At the PET-OMAD-S (machine-learned potential) level, Pd₂ZnBi (Fm3̄m, no. 225) (cell parameters taken from Pd₂AgBi) shows an elastic constant C11 of 115.1 GPa, an elastic constant C12 of 102.9 GPa and an elastic constant C44 of -23.46 GPa. According to PBE, In₂AlGaO₆ (R3, no. 146) has a bulk modulus of 162 GPa. According to SevenNet-0 (machine-learned potential), ordered In₀.₆₂₅Al₀.₃₇₅P (R3m, no. 160) (R3m ordering, 25% unlike pairs) has a lowest optical phonon at the zone centre (negative if imaginary) of 29.58 cm⁻¹. At the PBE level, Nb3TiO8 (C2/m) (remark: doubtful) shows a largest spin moment on one atom of 0.209 μB. According to HSEsol, ordered SnS₀.₅Se₀.₅ (Pmn2₁, no. 31) has a theoretical band gap of 1.0 eV. At the PBE level, LuScTa2O8 (P2) shows a shortest distance from Lu to its first shell of neighbours of 2.183 Å and a longest distance from Lu to its first shell of neighbours of 2.299 Å. At the PET-MAD-S 1.6+D3(BJ) (machine-learned potential) level, ordered ZnS₀.₈₇₅Se₀.₁₂₅ (Pm, no. 6) (+1.5% [010] uniaxial strain) shows a volume of 20 Å³ per atom. According to r2SCAN, CdSnSTe (P3m1, no. 156) has a mean electron mass of 0.41 electron masses. According to PET-MAD-S 1.6 (machine-learned potential), Ca₄PBiO (I4mm, no. 107) (under biaxial strain of +1% in the (100) plane, other dimensions fixed) has an energy relative to the unstrained cell of 1.773 meV/atom and a mean in-plane stress, positive in tension of 1.136 GPa. According to PBE, Li2BiNbO6 (R-3) has a density of 5.910 g/cm³, a mean distance to the nearest neighbour of 1.986 Å, a lattice constant a of 5.265 Å, a lattice constant c of 14.46 Å and a mean distance from the Bi site to its 6 nearest neighbours of 2.135 Å. According to MACE-MPA-0+D3(BJ) (machine-learned potential), Cs₂Ag₂SiGeO₆ (C2, no. 5) has a lowest optical phonon at the zone centre (negative if imaginary) of 38.07 cm⁻¹. According to r2SCAN, RuCoSi4 (R-3m) (at 1.5 GPa) has a density of states within about 0.2 eV of the Fermi level of 0.281 states/eV per atom.